Relaxed structures from a DFT study of GaSb (F-43m); in tension along [221]

They can include metastable forms, forms that only their symmetry keeps from distorting, and reference structures, such as a clean host or a free molecule. Many lattices were held, and may come from another functional.

The crystal (GaSb), relaxed in r2SCAN with its tensile strain held at 1% and its other strains free:
{"group": "Cm", "cell": {"a": 7.501, "b": 4.335, "c": 4.378, "beta": 125.31}, "sites": [["Ga", "2a", 0.4993, 0.5, 0.9987], ["Sb", "2a", 0.2507, 0.5, 0.2513]]}

The crystal (GaSb), relaxed in r2SCAN with its tensile strain held at 2.5% and its other strains free:
{"group": "Cm", "cell": {"a": 7.484, "b": 4.331, "c": 4.438, "beta": 125.42}, "sites": [["Ga", "2a", 0.4984, 0.5, 0.997], ["Sb", "2a", 0.2516, 0.5, 0.253]]}

The crystal (GaSb), relaxed in r2SCAN with its tensile strain held at 5% and its other strains free:
{"group": "Cm", "cell": {"a": 7.461, "b": 4.325, "c": 4.541, "beta": 125.71}, "sites": [["Ga", "2a", 0.497, 0.5, 0.9948], ["Sb", "2a", 0.253, 0.5, 0.2552]]}

The crystal (GaSb), relaxed in r2SCAN with its tensile strain held at 7.5% and its other strains free:
{"group": "Cm", "cell": {"a": 7.444, "b": 4.324, "c": 4.648, "beta": 126.14}, "sites": [["Ga", "2a", 0.4956, 0.5, 0.9932], ["Sb", "2a", 0.2544, 0.5, 0.2568]]}

The crystal (GaSb), relaxed in r2SCAN with its tensile strain held at 10% and its other strains free:
{"group": "Cm", "cell": {"a": 7.427, "b": 4.32, "c": 4.756, "beta": 126.62}, "sites": [["Ga", "2a", 0.4943, 0.5, 0.9918], ["Sb", "2a", 0.2557, 0.5, 0.2582]]}

The crystal (GaSb), relaxed in r2SCAN with its tensile strain held at 12.5% and its other strains free:
{"group": "Cm", "cell": {"a": 7.419, "b": 4.318, "c": 4.867, "beta": 127.21}, "sites": [["Ga", "2a", 0.493, 0.5, 0.9912], ["Sb", "2a", 0.257, 0.5, 0.2588]]}

The crystal (GaSb), relaxed in r2SCAN with its tensile strain held at 15% and its other strains free:
{"group": "Cm", "cell": {"a": 7.398, "b": 4.324, "c": 4.975, "beta": 127.77}, "sites": [["Ga", "2a", 0.4921, 0.5, 0.9911], ["Sb", "2a", 0.2579, 0.5, 0.2589]]}

The crystal (GaSb), relaxed in r2SCAN with its tensile strain held at 17.5% and its other strains free:
{"group": "Cm", "cell": {"a": 7.381, "b": 4.324, "c": 5.084, "beta": 128.37}, "sites": [["Ga", "2a", 0.4911, 0.5, 0.9911], ["Sb", "2a", 0.2589, 0.5, 0.2589]]}

The crystal (GaSb), relaxed in r2SCAN with its tensile strain held at 22.5% and its other strains free:
{"group": "Cm", "cell": {"a": 7.367, "b": 4.333, "c": 5.286, "beta": 128.89}, "sites": [["Ga", "2a", 0.4919, 0.5, 0.0007], ["Sb", "2a", 0.2581, 0.5, 0.2493]]}

The crystal (GaSb), relaxed in r2SCAN with its tensile strain held at 21.25% and its other strains free:
{"group": "Cm", "cell": {"a": 7.352, "b": 4.332, "c": 5.249, "beta": 129.39}, "sites": [["Ga", "2a", 0.4899, 0.5, 0.9934], ["Sb", "2a", 0.2601, 0.5, 0.2566]]}

The crystal (GaSb), relaxed in r2SCAN with its tensile strain held at 20% and its other strains free:
{"group": "Cm", "cell": {"a": 7.363, "b": 4.33, "c": 5.191, "beta": 128.91}, "sites": [["Ga", "2a", 0.4907, 0.5, 0.9934], ["Sb", "2a", 0.2593, 0.5, 0.2566]]}

The crystal (GaSb), relaxed in PBEsol with its tensile strain held at 1% and its other strains free:
{"group": "Cm", "cell": {"a": 7.473, "b": 4.318, "c": 4.362, "beta": 125.34}, "sites": [["Ga", "2a", 0.4992, 0.5, 0.9986], ["Sb", "2a", 0.2508, 0.5, 0.2514]]}

The crystal (GaSb), relaxed in PBEsol with its tensile strain held at 2.5% and its other strains free:
{"group": "Cm", "cell": {"a": 7.452, "b": 4.315, "c": 4.423, "beta": 125.47}, "sites": [["Ga", "2a", 0.4983, 0.5, 0.9968], ["Sb", "2a", 0.2517, 0.5, 0.2532]]}

The crystal (GaSb), relaxed in PBEsol with its tensile strain held at 5% and its other strains free:
{"group": "Cm", "cell": {"a": 7.426, "b": 4.308, "c": 4.526, "beta": 125.78}, "sites": [["Ga", "2a", 0.4965, 0.5, 0.9941], ["Sb", "2a", 0.2535, 0.5, 0.2559]]}

The crystal (GaSb), relaxed in PBEsol with its tensile strain held at 7.5% and its other strains free:
{"group": "Cm", "cell": {"a": 7.403, "b": 4.303, "c": 4.632, "beta": 126.22}, "sites": [["Ga", "2a", 0.4949, 0.5, 0.9919], ["Sb", "2a", 0.2551, 0.5, 0.2581]]}

The crystal (GaSb), relaxed in PBEsol with its tensile strain held at 10% and its other strains free:
{"group": "Cm", "cell": {"a": 7.384, "b": 4.299, "c": 4.741, "beta": 126.77}, "sites": [["Ga", "2a", 0.4933, 0.5, 0.9903], ["Sb", "2a", 0.2567, 0.5, 0.2597]]}

The crystal (GaSb), relaxed in PBEsol with its tensile strain held at 12.5% and its other strains free:
{"group": "Cm", "cell": {"a": 7.363, "b": 4.3, "c": 4.852, "beta": 127.42}, "sites": [["Ga", "2a", 0.4918, 0.5, 0.9889], ["Sb", "2a", 0.2582, 0.5, 0.2611]]}

The crystal (GaSb), relaxed in PBEsol with its tensile strain held at 15% and its other strains free:
{"group": "Cm", "cell": {"a": 7.329, "b": 4.297, "c": 4.962, "beta": 128.14}, "sites": [["Ga", "2a", 0.4899, 0.5, 0.987], ["Sb", "2a", 0.2601, 0.5, 0.263]]}

The crystal (GaSb), relaxed in PBEsol with its tensile strain held at 20% and its other strains free:
{"group": "Cm", "cell": {"a": 7.176, "b": 4.305, "c": 5.219, "beta": 131.51}, "sites": [["Ga", "2a", 0.4814, 0.5, 0.9769], ["Sb", "2a", 0.2686, 0.5, 0.2731]]}

The crystal (GaSb), relaxed in PBEsol with its tensile strain held at 17.5% and its other strains free:
{"group": "Cm", "cell": {"a": 7.267, "b": 4.301, "c": 5.088, "beta": 129.6}, "sites": [["Ga", "2a", 0.4863, 0.5, 0.9832], ["Sb", "2a", 0.2637, 0.5, 0.2668]]}

The crystal (GaSb), relaxed in RPBE with its tensile strain held at 1% and its other strains free:
{"group": "Cm", "cell": {"a": 7.682, "b": 4.441, "c": 4.483, "beta": 125.3}, "sites": [["Ga", "2a", 0.4994, 0.5, 0.9987], ["Sb", "2a", 0.2506, 0.5, 0.2513]]}

The crystal (GaSb), relaxed in RPBE with its tensile strain held at 2.5% and its other strains free:
{"group": "Cm", "cell": {"a": 7.67, "b": 4.437, "c": 4.545, "beta": 125.42}, "sites": [["Ga", "2a", 0.4986, 0.5, 0.9973], ["Sb", "2a", 0.2514, 0.5, 0.2527]]}

The crystal (GaSb), relaxed in RPBE with its tensile strain held at 5% and its other strains free:
{"group": "Cm", "cell": {"a": 7.65, "b": 4.431, "c": 4.65, "beta": 125.66}, "sites": [["Ga", "2a", 0.4972, 0.5, 0.9951], ["Sb", "2a", 0.2528, 0.5, 0.2549]]}

The crystal (GaSb), relaxed in RPBE with its tensile strain held at 7.5% and its other strains free:
{"group": "Cm", "cell": {"a": 7.64, "b": 4.428, "c": 4.759, "beta": 126.04}, "sites": [["Ga", "2a", 0.4959, 0.5, 0.9938], ["Sb", "2a", 0.2541, 0.5, 0.2562]]}

The crystal (GaSb), relaxed in RPBE with its tensile strain held at 10% and its other strains free:
{"group": "Cm", "cell": {"a": 7.622, "b": 4.427, "c": 4.867, "beta": 126.45}, "sites": [["Ga", "2a", 0.4949, 0.5, 0.9928], ["Sb", "2a", 0.2551, 0.5, 0.2572]]}

The crystal (GaSb), relaxed in RPBE with its tensile strain held at 12.5% and its other strains free:
{"group": "Cm", "cell": {"a": 7.61, "b": 4.427, "c": 4.975, "beta": 126.85}, "sites": [["Ga", "2a", 0.4941, 0.5, 0.9926], ["Sb", "2a", 0.2559, 0.5, 0.2574]]}

The crystal (GaSb), relaxed in RPBE with its tensile strain held at 15% and its other strains free:
{"group": "Cm", "cell": {"a": 7.601, "b": 4.427, "c": 5.084, "beta": 127.26}, "sites": [["Ga", "2a", 0.4933, 0.5, 0.9931], ["Sb", "2a", 0.2567, 0.5, 0.2569]]}

The crystal (GaSb), relaxed in RPBE with its tensile strain held at 20% and its other strains free:
{"group": "Cm", "cell": {"a": 7.582, "b": 4.432, "c": 5.279, "beta": 127.3}, "sites": [["Ga", "2a", 0.4948, 0.5, 0.002], ["Sb", "2a", 0.2552, 0.5, 0.248]]}

The crystal (GaSb), relaxed in RPBE with its tensile strain held at 18.75% and its other strains free:
{"group": "Cm", "cell": {"a": 7.58, "b": 4.432, "c": 5.235, "beta": 127.51}, "sites": [["Ga", "2a", 0.4937, 0.5, 0.9978], ["Sb", "2a", 0.2563, 0.5, 0.2522]]}

The crystal (GaSb), relaxed in RPBE with its tensile strain held at 17.5% and its other strains free:
{"group": "Cm", "cell": {"a": 7.58, "b": 4.429, "c": 5.188, "beta": 127.56}, "sites": [["Ga", "2a", 0.4931, 0.5, 0.995], ["Sb", "2a", 0.2569, 0.5, 0.255]]}
